r2SCAN run on BaHgS2 (space group I4/mcm) finished: clamped-ion permittivity ε∞ computed with the r2SCAN functional = 5.76
r2SCAN+rVV10 run on KLa2SbTe2 (space group P-3m1), (0001) surface (remark: may be polar) finished: surface energy = 0.77 J/m^2
r2SCAN+rVV10 run on HfY₂O₄F₂ (space group P3̄m1, trigonal) finished: formation energy per atom = -4.08 eV per atom
G0W0@r2SCAN run on V₇Nb₅O₃₀ (space group P2, monoclinic) finished: calculated Eg (G0W0) = 3.28 eV